Computed values

| crystal | space group | functional | result |
|---|---|---|---|
| Sc2VMoO6 | R3 | r2SCAN+U | shear modulus G 71.8 GPa; Young's modulus (Y) 192 GPa; Poisson ratio 0.34; ρ 4.86 g/cm3; incompressibility K 199 GPa; elastic anisotropy (universal index) 0.17 |
| NH₄Ge₃O₄(BO₄) | P-1 | r2SCAN | magnitude of CQ(B) 0.232 MHz; highest nuclear quadrupole resonance frequency of boron 0.132 MHz |
| Sc₈As₃Se₄ | C2/m | r2SCAN | Sc 3d projected DOS at the Fermi level (states/eV per Sc atom) 0.75; As 4s projected DOS at the Fermi level (states/eV per As atom) 0.003; As 4p projected DOS at the Fermi level (states/eV per As atom) 0.073; Se 4p projected DOS at the Fermi level (states/eV per Se atom) 0.052 |
| Ac₃Al₂RhO₉ | P-3m1 | HSE06 | computed minimum direct band gap 3.70 eV; computed band gap in the presence of spin-orbit coupling 3.66 eV; computed Eg^dir (with SOC) 3.66 eV |
| Tl₂MgCl₃F | Immm | r2SCAN+rVV10 | E_f -1.97 eV/atom |
| Na2PaHfSe4 | P2/m | r2SCAN | largest local spin moment inside an integration sphere 1.20 μB |
| Ba₂LaMoO₆ | P2₁/c | r2SCAN+U | stiffness coefficient c44 30.1 GPa; stiffness coefficient c55 38.2 GPa; stiffness coefficient c66 56.2 GPa; stiffness coefficient c15 -10.3 GPa; stiffness coefficient c25 3.3 GPa; stiffness coefficient c35 5.0 GPa |
| K₃CrNp₃S₈ | R-3m | r2SCAN+rVV10 | magnitude of CQ(Cr) 3.28 MHz; highest nuclear quadrupole resonance frequency of chromium 1.64 MHz |
| NaPH₂Se₂ | C2/m | r2SCAN+rVV10 | average electron effective mass 0.49 m_e |
| Zr₆FeAl₂ | P-62m | r2SCAN | Zr 4d orbital occupancy per atom 3.1; occupied Zr 4d band centre relative to EF -1.47 eV; Fe 3d orbital occupancy per atom 6.9; occupied Fe 3d band centre relative to EF -1.97 eV; Al 3p orbital occupancy per atom 2.4; occupied Al 3p band centre relative to EF -1.95 eV |
| FrYS₂ | R-3m | r2SCAN+rVV10 | volume 29.4 Å³/atom |
| CsBaPO₄ | Pnma | r2SCAN | NN P–O separation 1.55 Å; NN Ba–O separation 2.67 Å; NN Cs–O separation 2.96 Å |